Simulation summary

r2SCAN gives a (010)-oriented surface of Mg2CaS3 (Immm, orthorhombic) (film thickness 10.8 Å) a surface energy γ of 0.44 J/m2.